C2 Hf3 N1 (space group Immm), (103) face / DFT (r2SCAN) / E$_{vac}$ − E$_F$: 3.03 eV
Sr2LaO3 (space group Immm), (001) surface / DFT (r2SCAN) / E$_{vac}$ − E$_F$: 2.95 eV
Ni3 Pa1 (space group P6$_3$/mmc), (10$\bar{1}$0) face, no spin / DFT (r2SCAN) / E$_{vac}$ − E$_F$: 4.27 eV
FePd4 (space group I4/m), (001) surface / DFT (r2SCAN) / E$_{vac}$ − E$_F$: 4.72 eV
Ga6 Rh1 (space group Ccce), (111) face / DFT (r2SCAN) / E$_{vac}$ − E$_F$: 4.29 eV
Ag4 Ba3 Ga4 (space group Immm), (110) face / DFT (r2SCAN) / E$_{vac}$ − E$_F$: 2.69 eV
Ba6 H1 N1 Sn2 (space group Fm$\bar{3}$m), (210) face / DFT (r2SCAN) / E$_{vac}$ − E$_F$: 2.26 eV
Gd2Fe3Ni7 (space group Cmmm), (100) surface / DFT (r2SCAN) / E$_{vac}$ − E$_F$: 3.72 eV
Cu1 Ni3 (space group Pm$\bar{3}$m), (110) face / DFT (r2SCAN) / E$_{vac}$ − E$_F$: 4.54 eV
Ru4 Sn1 Ta2 Zn1 (space group I4$_1$/amd), (110) face / DFT (r2SCAN) / E$_{vac}$ − E$_F$: 4.54 eV
HfGaSb (space group Fdd2), (110) surface / r2SCAN+rVV10 / E$_{vac}$ − E$_F$: 4.33 eV
Ge4 Ru3 Sb3 (space group Im$\bar{3}$m), (111) face / DFT (r2SCAN) / E$_{vac}$ − E$_F$: 4.52 eV